First-principles data

When an O atom (neighbours Zn at 1.95 Å (which has 4 O), Zn at 2.06 Å (4 O), In at 2.13 Å (5 O), In at 2.26 Å (4 O); 3.2 Å from the defect) at an O vacancy holding one H (charge 0; as H on metal; the missing O was bonded to 2 In and 1 Ga; nearest metals Ga at 2.0 Å, In at 2.3 Å, In at 2.9 Å, Ga at 3.0 Å and In at 3.5 Å) in amorphous InGaZnO4 with a low mass density of 5.24 g cm⁻³ is calculated with r2SCAN (remark: not checked against measurements; a learned potential made the glass; it may ionize in a larger cell; this form is never the stable one in HSE06), the isotropic hyperfine interaction constant of the ¹⁷O nucleus is -105 MHz, the ¹⁷O hyperfine tensor eigenvalue closest to zero is -96.0 MHz, the principal value of A(¹⁷O) with the second-largest magnitude is -96.0 MHz and the ¹⁷O hyperfine tensor eigenvalue of greatest magnitude is -123 MHz.
When an O atom (neighbours Ga at 2.05 Å (which has 5 O), In at 2.14 Å (5 O), In at 2.16 Å (6 O), In at 2.25 Å (4 O); 5.12 Å from the defect) at an O vacancy with one H 6.0 Å away (charge 0; as H on metal; the missing O was bonded to 1 In and 2 Ga; the metals nearest to the vacant site are In at 2.0 Å, Zn at 2.2 Å, Ga at 2.5 Å, Ga at 3.0 Å and In at 3.1 Å) in amorphous In-Ga-Zn oxide (In:Ga:Zn = 2:3:1) is calculated with r2SCAN (remark: not checked against measurements; a learned potential made the glass; this form is never the stable one in HSE06), the isotropic hyperfine interaction constant of the ¹⁷O nucleus is -68.3 MHz, the ¹⁷O hyperfine tensor eigenvalue closest to zero is -56.3 MHz, the principal value of A(¹⁷O) with the second-largest magnitude is -56.5 MHz and the ¹⁷O hyperfine tensor eigenvalue of greatest magnitude is -92.2 MHz.
When an O atom (neighbours Ga at 1.89 Å (which has 4 O), Ga at 1.89 Å (3 O), Zn at 1.97 Å (4 O); 3.04 Å from the defect) at an O vacancy (charge +1; the missing O was bonded to 2 Ga and 1 Zn; nearest metals Ga at 1.8 Å, Zn at 1.9 Å, Ga at 2.2 Å, Ga at 2.7 Å and Zn at 3.3 Å) in amorphous Ga-Zn oxide (Ga:Zn = 2:1) is calculated with LAK on r2SCAN geometries (remark: not checked against measurements; a learned potential made the glass; this form is never the stable one in HSE06), the isotropic hyperfine interaction constant of the ¹⁷O nucleus is -44.5 MHz, the ¹⁷O hyperfine tensor eigenvalue closest to zero is -34.3 MHz, the principal value of A(¹⁷O) with the second-largest magnitude is -34.6 MHz and the ¹⁷O hyperfine tensor eigenvalue of greatest magnitude is -64.7 MHz.
We ran r2SCAN on an O atom (neighbours In at 2.15 Å (which has 6 O), In at 2.18 Å (4 O), In at 2.20 Å (5 O), In at 2.22 Å (6 O); 3.3 Å from the defect) at an O vacancy with one H 2.5 Å away (charge 0; as H on metal; the missing O was bonded to 3 In and 1 Zn; the metals nearest to the vacant site are In at 2.0 Å, In at 2.4 Å, In at 2.5 Å, In at 2.5 Å and Zn at 3.7 Å) in amorphous In-Zn-O with In:Zn = 5:1 (remark: not checked against measurements; a learned potential made the glass; it may ionize in a larger cell; this form is never the stable one in HSE06) and found that its isotropic hyperfine interaction constant of the ¹⁷O nucleus is -41.7 MHz, its ¹⁷O hyperfine tensor eigenvalue closest to zero is -33.5 MHz, its principal value of A(¹⁷O) with the second-largest magnitude is -33.6 MHz and its ¹⁷O hyperfine tensor eigenvalue of greatest magnitude is -57.9 MHz.
When an O atom (neighbours Ga at 1.82 Å (which has 4 O), Zn at 1.93 Å (3 O), Zn at 1.95 Å (4 O); 3.51 Å from the defect) at an O vacancy holding one H (charge 0; as H on metal; the missing O was bonded to 4 Zn; nearest metals Zn at 2.0 Å, Zn at 2.0 Å, Zn at 2.1 Å, Zn at 2.3 Å and Zn at 3.5 Å) in amorphous Ga-Zn-O with Ga:Zn = 1:5 is calculated with r2SCAN (remark: not checked against measurements; a learned potential made the glass; it may ionize in a larger cell; this form is never the stable one in HSE06), the isotropic hyperfine interaction constant of the ¹⁷O nucleus is -66.3 MHz, the ¹⁷O hyperfine tensor eigenvalue closest to zero is -56.5 MHz, the principal value of A(¹⁷O) with the second-largest magnitude is -56.8 MHz and the ¹⁷O hyperfine tensor eigenvalue of greatest magnitude is -85.6 MHz.
We ran r2SCAN on an O atom (neighbours Ga at 1.82 Å (which has 3 O), Ga at 1.91 Å (5 O), Zn at 1.97 Å (5 O); 2.67 Å from the defect) at an O vacancy with one H 2.5 Å away (charge 0; as H on metal; the missing O was bonded to 2 Ga and 1 Zn; the metals nearest to the vacant site are Ga at 1.7 Å, Ga at 1.8 Å, Zn at 2.4 Å, Ga at 2.9 Å and Ga at 3.1 Å) in amorphous Ga-Zn-O with Ga:Zn = 5:1 (remark: not checked against measurements; a learned potential made the glass; this form is never the stable one in HSE06) and found that its isotropic hyperfine interaction constant of the ¹⁷O nucleus is -27.8 MHz, its ¹⁷O hyperfine tensor eigenvalue closest to zero is -14.8 MHz, its principal value of A(¹⁷O) with the second-largest magnitude is -15.5 MHz and its ¹⁷O hyperfine tensor eigenvalue of greatest magnitude is -53.1 MHz.
We ran r2SCAN on an O atom (neighbours Ga at 1.87 Å (which has 4 O), Ga at 1.88 Å (5 O), Ga at 1.99 Å (4 O); 2.6 Å from the defect) at an O vacancy holding one H (charge 0; as H on metal; the missing O was bonded to 3 Ga; nearest metals Ga at 1.5 Å, Ga at 1.7 Å, Ga at 2.7 Å, Ga at 2.8 Å and Ga at 3.4 Å) in a-Ga2O3 (remark: not checked against measurements; a learned potential made the glass; this form is never the stable one in HSE06) and found that its isotropic hyperfine interaction constant of the ¹⁷O nucleus is -72.1 MHz, its ¹⁷O hyperfine tensor eigenvalue closest to zero is -64.4 MHz, its principal value of A(¹⁷O) with the second-largest magnitude is -64.5 MHz and its ¹⁷O hyperfine tensor eigenvalue of greatest magnitude is -87.4 MHz.
We ran HSE06 on r2SCAN geometries on an O atom (neighbours In at 2.09 Å (which has 5 O), In at 2.13 Å (4 O), In at 2.14 Å (5 O), In at 2.43 Å (7 O); 2.78 Å from the defect) at an O vacancy (charge +1; the missing O was bonded to 2 In and 1 Ga; nearest metals In at 1.8 Å, In at 2.2 Å, Ga at 2.8 Å, In at 3.2 Å and In at 3.5 Å) in amorphous indium gallium zinc oxide with an atomic ratio of In:Ga:Zn = 10:1:1 (remark: not checked against measurements; a learned potential made the glass; it may ionize in a larger cell; this form is never the stable one in HSE06) and found that its isotropic hyperfine interaction constant of the ¹⁷O nucleus is -68.0 MHz, its ¹⁷O hyperfine tensor eigenvalue closest to zero is -55.4 MHz, its principal value of A(¹⁷O) with the second-largest magnitude is -55.9 MHz and its ¹⁷O hyperfine tensor eigenvalue of greatest magnitude is -92.6 MHz.
We ran r2SCAN on an O atom (neighbours Zn at 1.90 Å (which has 3 O), Zn at 1.99 Å (4 O), Zn at 2.03 Å (5 O), In at 2.40 Å (5 O); 2.14 Å from the defect) at an O vacancy with one H 3.8 Å away (charge 0; as H on metal; the missing O was bonded to 2 In and 1 Zn; the metals nearest to the vacant site are Zn at 1.6 Å, Ga at 1.8 Å, Zn at 2.2 Å, Zn at 3.1 Å and In at 3.1 Å) in amorphous indium gallium zinc oxide with an atomic ratio of In:Ga:Zn = 2:1:2 (remark: not checked against measurements; a learned potential made the glass; this form is never the stable one in HSE06) and found that its isotropic hyperfine interaction constant of the ¹⁷O nucleus is -30.5 MHz, its ¹⁷O hyperfine tensor eigenvalue closest to zero is -19.2 MHz, its principal value of A(¹⁷O) with the second-largest magnitude is -19.3 MHz and its ¹⁷O hyperfine tensor eigenvalue of greatest magnitude is -53.1 MHz.
When an O atom (neighbours Ga at 1.84 Å (which has 3 O), Ga at 1.85 Å (4 O), In at 2.21 Å (6 O); 2.74 Å from the defect) at an O vacancy (charge +1; the missing O was bonded to 1 In and 2 Ga; nearest metals Ga at 1.6 Å, In at 1.8 Å, Ga at 2.6 Å, Ga at 3.3 Å and In at 3.4 Å) in amorphous In-Ga-O with In:Ga = 1:2 is calculated with r2SCAN (remark: not checked against measurements; a learned potential made the glass; this form is never the stable one in HSE06), the isotropic hyperfine interaction constant of the ¹⁷O nucleus is -35.4 MHz, the ¹⁷O hyperfine tensor eigenvalue closest to zero is -23.6 MHz, the principal value of A(¹⁷O) with the second-largest magnitude is -23.9 MHz and the ¹⁷O hyperfine tensor eigenvalue of greatest magnitude is -58.8 MHz.
When an O atom (neighbours Ga at 1.79 Å (which has 4 O), Zn at 1.96 Å (4 O), Zn at 1.98 Å (3 O); 2.68 Å from the defect) at an O vacancy holding one H (charge 0; as H on metal; the missing O was bonded to 1 Ga and 3 Zn; nearest metals Zn at 1.9 Å, Zn at 2.1 Å, Ga at 2.1 Å, Zn at 3.0 Å and Ga at 3.3 Å) in amorphous Ga-Zn-O with Ga:Zn = 1:1 is calculated with LAK on r2SCAN geometries (remark: not checked against measurements; a learned potential made the glass; the structure isn't a minimum in HSE06; it may ionize in a larger cell; this form is never the stable one in HSE06), the isotropic hyperfine interaction constant of the ¹⁷O nucleus is -37.3 MHz, the ¹⁷O hyperfine tensor eigenvalue closest to zero is -33.0 MHz, the principal value of A(¹⁷O) with the second-largest magnitude is -33.4 MHz and the ¹⁷O hyperfine tensor eigenvalue of greatest magnitude is -45.6 MHz.